DFT results

Nb4N3 (I4/mmm), interstitial Sn / RPBE on r2SCAN geometries (remark: not checked against measurements) / solution energy of Sn relative to bulk Sn 7.29 eV
IrO₂ (P4₂/mnm), interstitial zinc (Znᵢ) / RPBE on r2SCAN geometries (remark: not checked against measurements) / solution energy of Zn relative to bulk Zn 2.23 eV
extra nickel atom in amorphous hydrogenated silicon carbide (a-SiC:H) with H content of 42%, charge +2, Fermi level at mid-gap, mean over cells' lowest sites / r²SCAN (remark: not checked against measurements; the glass is a bond-switching model) / solution energy referenced to bulk Ni 3.90 eV / dissolution energy with respect to a free Ni atom -0.69 eV
TaN (P-62m), copper replacing nitrogen (Cu(N)), rich limits set by the pure elements or spontaneous vacancies, ignoring other compounds / RPBE on r2SCAN geometries (remark: not checked against measurements; may not be converged with the cell's size) / heat of solution of bulk copper at the Ta-rich limit 4.59 eV / heat of solution of bulk copper at the N-rich limit 6.56 eV
interstitial Al in amorphous GeSe₂, charge +3, Fermi level at mid-gap, mean over cells' lowest sites / r²SCAN (remark: not checked against measurements; a learned potential made the glass; the guest binds to a flaw of the glass in some cells) / solution energy referenced to bulk Al 0.50 eV / dissolution energy with respect to a free Al atom -3.09 eV
an extra Mo atom in amorphous MgSiO3, charge 0, mean over cells' lowest sites / PBEsol on r2SCAN geometries (remark: not checked against measurements; a learned potential made the glass) / solution energy referenced to bulk Mo 4.81 eV / dissolution energy with respect to a free Mo atom -2.30 eV
interstitial Ru in amorphous MgAl₂O₄, charge +2, Fermi level at mid-gap, mean over cells' lowest sites / r2SCAN+rVV10 on r2SCAN geometries (remark: not checked against measurements; a learned potential made the glass) / solution energy referenced to bulk Ru 4.04 eV / dissolution energy with respect to a free Ru atom -2.63 eV
VC (Fm-3m), F bound to the C vacancy, F next to 6 V and 12 C, including the vacancy's formation, F taken from F2 gas, removed C referred to the pure element / r²SCAN (remark: not checked against measurements; run without spin, though r2SCAN would give the crystal moments) / dissolution energy neglecting zero-point vibrations -3.36 eV / dissolution energy including zero-point vibrational energy -3.35 eV
RhSi (Pnma), antimony replacing silicon (Sb(Si)) / PBEsol on r2SCAN geometries (remark: not checked against measurements) / heat of solution of antimony (references: bulk Sb and bulk Si) 1.55 eV
interstitial Ni in amorphous Zn₂SiO₄, charge -1, Fermi level at mid-gap, mean over cells' lowest sites / DD-PBE0 on r2SCAN geometries (remark: not checked against measurements; a learned potential made the glass) / dissolution energy with respect to a free Ni atom -0.18 eV
OsAl (Pm-3m), lanthanum replacing osmium (La(Os)), rich limits set by the pure elements or spontaneous vacancies, ignoring other compounds / optB86b-vdW on r2SCAN geometries (remark: not checked against measurements) / heat of solution of bulk lanthanum at the Os-rich limit 2.75 eV / heat of solution of bulk lanthanum at the Al-rich limit 2.02 eV
TiSi2 (Fddd), I trapped at a vacancy of Si, I next to 5 Ti and 9 Si, including the vacancy's formation, I taken from HI with release of H2, removed Si referred to the pure element / r2SCAN+rVV10 on rescaled r2SCAN geometries (remark: not checked against measurements) / dissolution energy neglecting zero-point vibrations 2.47 eV / ΔE_sol (with r2SCAN ZPE correction) 2.49 eV